Simulation summary

With harmonic transition-state theory on r²SCAN+rVV10//rev-vdW-DF2, we obtain for bond scission in Ta(NH)Cl₂* to give TaCl₂* and NH* on the N-terminated ε-TaN(101̄1) slab (remark: the same calculation in rev-vdW-DF2 missed its lab check on barriers; the saddle has no imaginary mode on a rigid slab; the barrier may be far too high, as the path may not begin at the reactant's lowest pose) a log10 k_fwd (s⁻¹) at 200 °C of 1.6, a log10 k_fwd (s⁻¹) at 300 °C of 3.5, a log10 k_fwd (s⁻¹) at 400 °C of 4.9 and a log10 kb (s⁻¹ per site, unit coverages) at 300 °C of 7.6.
With harmonic transition-state theory on optB88-vdW//rev-vdW-DF2, we obtain for the reaction Ru(PhEt)(chd)* → Ru(PhEt)* + chd* on Ru(0001) precovered with 1.3 PhEt per nm² (1.59 nm² cell, PhEt: ethylbenzene, chd: 1,3-cyclohexadiene) (remark: the same calculation in rev-vdW-DF2 missed its lab check on clean surfaces' barriers; the path may rise further; only an estimate, as no saddle converged; may be too fast, as any rise to the separated fragments isn't counted) a log10 k_fwd (s⁻¹) at 200 °C of 3.1, a log10 k_fwd (s⁻¹) at 300 °C of 4.6 and a log10 k_fwd (s⁻¹) at 400 °C of 5.8.
With harmonic transition-state theory on RPBE//rev-vdW-DF2, we obtain for the reaction Al(CH3)I* → Al(CH3)* + I* on Al-terminated Al3Ta(110) (remark: the saddle has no imaginary mode on a rigid slab) a log10 k_fwd (s⁻¹) at 200 °C of 9.9, a log10 k_fwd (s⁻¹) at 300 °C of 10.4, a log10 k_fwd (s⁻¹) at 400 °C of 10.7 and a log10 kb (s⁻¹ per site, unit coverages) at 300 °C of 11.8.
With harmonic transition-state theory on RPBE//rev-vdW-DF2, we obtain for the reaction Mo(CH2CHCH2)Cp(CO)2* → Mo(cyclo[CCHCHCHCH])(CH2CHCH2)(CO)2* + H* on Mo(111) a log10 k_fwd (s⁻¹) at 200 °C of 10.6, a log10 k_fwd (s⁻¹) at 300 °C of 11.3, a log10 k_fwd (s⁻¹) at 400 °C of 11.8, a log10 kb (s⁻¹ per site, unit coverages) at 300 °C of -0.9 and a log10 of the reaction probability per gas-surface collision at 300 °C of 0.0.
With harmonic transition-state theory on RPBE//rev-vdW-DF2, we obtain for the reaction ScCp2* + AlH(CH3)2Cl* → ScHCp2* + Al(CH3)2Cl* on Al/Sc-terminated Al3Sc(111) (remark: the saddle is only one stage's, and another may be higher; DFT didn't follow the whole path) a common logarithm of the rate constant of the forward reaction in s⁻¹ per site, at 200 °C and unit coverages of 2.3, a common logarithm of the rate constant of the forward reaction in s⁻¹ per site, at 300 °C and unit coverages of 4.0, a common logarithm of the rate constant of the forward reaction in s⁻¹ per site, at 400 °C and unit coverages of 5.1 and a log10 kb (s⁻¹ per site, unit coverages) at 300 °C of 2.8.
Calculations on the dissociation of adsorbed CHC(CF₃)O into adsorbed CC(CF₃)O and H on Rh(211) with harmonic transition-state theory on RPBE//rev-vdW-DF2 yield a log10 k_fwd (s⁻¹) at 200 °C of 10.3, a log10 k_fwd (s⁻¹) at 300 °C of 10.8, a log10 k_fwd (s⁻¹) at 400 °C of 11.1 and a log10 kb (s⁻¹ per site, unit coverages) at 300 °C of 6.4.
With harmonic transition-state theory on RPBE//rev-vdW-DF2, we obtain for the reaction cyclo[CH2CH2CH2CHCH]* → cyclo[CH2CH2CHCHCH]* + H* on Si-terminated NbSi2(10-12) (remark: the barrier may be too low, as DFT didn't follow the whole path) a log10 k_fwd (s⁻¹) at 200 °C of 4.0, a log10 k_fwd (s⁻¹) at 300 °C of 5.6, a log10 k_fwd (s⁻¹) at 400 °C of 6.7, a log10 kb (s⁻¹ per site, unit coverages) at 300 °C of 5.7 and a log10 of the reaction probability per gas-surface collision at 300 °C of -12.2.
With harmonic transition-state theory on RPBE//rev-vdW-DF2, we obtain for the reaction Ni(CH3CH(CH2)CH3)Cl* → Ni(CH3C(CH2)CH3)Cl* + H* on Al/Ni-terminated NiAl(110) (remark: the barrier may be too low, as DFT didn't follow the whole path) a log10 k_fwd (s⁻¹) at 200 °C of 8.5, a log10 k_fwd (s⁻¹) at 300 °C of 9.3, a log10 k_fwd (s⁻¹) at 400 °C of 9.8 and a log10 kb (s⁻¹ per site, unit coverages) at 300 °C of 5.6.